DFT results

1. TaH (tantalum monohydride) (space group Cccm, No. 66): DFT-LDA near-Fermi-level density of states (DOS, window half-width ≈ 0.2 eV) 0.236 states/eV per atom, Fermi velocity averaged over the Fermi surface 6.745 10⁵ m/s
2. CuCrSe2 (copper chromium diselenide) (space group R3m, No. 160), under 5 GPa: HSE calculated bandgap 0.57 eV
3. SrLu2S2H4 (space group I4/mmm): SevenNet-0 (machine-learned potential) (remark: without LO-TO splitting) highest optical phonon frequency at Γ 1174 1/cm
4. Na3HgF6 (space group R3, No. 146), under 8 GPa: GGA-PBEsol (remark: without LO-TO splitting) highest optical phonon frequency at Γ 452 1/cm
5. NaAlH2 (space group Cmcm, No. 63): DFT-LDA (remark: doubtful: it includes the strain energy of another functional's geometry) E_form -0.15 eV atom⁻¹
6. CdZn2SSe2 (space group Cm, No. 8): Stillinger-Weber (force field) G_VRH 33.41 GPa, E_Hill 86.50 GPa, Poisson's ratio (Hill) 0.294, longitudinal sound velocity vl (polycrystalline) 4.727 km/s, transverse acoustic velocity vT in polycrystalline form 2.551 km/s, elastic-constant Debye temperature TD 296.6 K
7. Cs3KAu2P2 (space group Pm, No. 6), cell parameters taken from Cs3KAg2P2: r²SCAN calculated bandgap 1.01 eV
8. Ti5WCu2 (space group I4/mmm): GGA-PBEsol lowest optical phonon frequency at Γ (imaginary shown as negative) 58.11 1/cm, basal-plane resistivity due to electron-phonon scattering at room temperature 57.60 micro-ohm cm, e-ph resistivity at room temperature (I ∥ c) 79.78 micro-ohm cm, EPC constant λ 0.829, mean free path of electrons at room temperature 1.639 nm
9. ScSbCr2O6 (space group R3, No. 146): r²SCAN (remark: not the ground state) average volume per atom 11.1 Å³ per atom
10. ThOHI (space group R-3m, No. 166): r2SCAN+D3(BJ) (remark: without LO-TO splitting) highest optical phonon frequency at Γ 1230 1/cm
11. Sr2AuP (space group Fm-3m): GGA-PBEsol C44 24.16 GPa, Poisson's ratio (Hill) 0.250, longitudinal sound velocity vl (polycrystalline) 3.741 km/s, transverse acoustic velocity vT in polycrystalline form 2.159 km/s, elastic-constant Debye temperature TD 242.4 K
12. ScPtPd2 (space group P4/mmm, No. 123): r²SCAN E_form -0.97 eV atom⁻¹
13. Ca2Mg3Pd2 (space group C2/m, No. 12), -1% (001) biaxial strain: vdW-DF-C09 near-Fermi-level density of states (DOS, window half-width ≈ 0.2 eV) 0.485 states/eV per atom
14. InHgBi2P2 (space group Pm): DFT-LDA average volume per atom 24.2 Å³ per atom
15. ZrTaFe2 (space group P4/mmm, No. 123): HSE (remark: doubtful) E_form 0.06 eV atom⁻¹
16. K4Pt2SeS3 (space group C2): HSE calculated bandgap 2.25 eV
17. LiScTe2 (space group P-3m1, No. 164): r²SCAN lattice parameter along the a axis 4.148 Å, cell length c 6.985 Å, ρ 4.899 g/cm³, avg. NN distance rNN 2.951 Å
18. KLaSe2 (space group R-3m, No. 166): DFT-LDA directionally averaged hole effective mass (harmonic mean) 0.586 mₑ
19. Sn2Si (space group C2/m, No. 12): r²SCAN average volume per atom 29.5 Å³ per atom
20. TaVSn (space group Imma), on the lattice of TaVGa: HSE (remark: without LO-TO splitting) highest optical phonon frequency at Γ 502 1/cm
21. monoclinic copper germanium sulphide (space group Cc, No. 9), +1% (010) biaxial strain: GGA-PBEsol lowest optical phonon frequency at Γ (imaginary shown as negative) 67.58 1/cm
22. Pt3Al (space group Pm-3m), +0.8% biaxial strain in the (110) plane: CHGNet 0.3.0 (machine-learned potential) average volume per atom 15.2 Å³ per atom
23. CaSnS2 (space group P4/mmm, No. 123): WC (remark: doubtful: the k-mesh, or the interpolation on it, may be too coarse) average volume per atom 23.1 Å³ per atom
24. AgAlTe2 (silver aluminum ditelluride) (space group P-4m2, No. 115): GGA-PBEsol (remark: doubtful) static dielectric constant κ 11.4